Simulation summary

LAK gives monoclinic ordered Sn0.5Ge0.5N in P21/c, #14 a directionally averaged hole effective mass (harmonic mean) of 0.703 m_e.